DFT results

Li2CuNbO4 in P-6m2 / MACE-MPA-0 (machine-learned potential) / energy of formation -1.79 eV/atom
Mg2GeSiO6 in R3 / PBEsol / energy of formation -2.52 eV/atom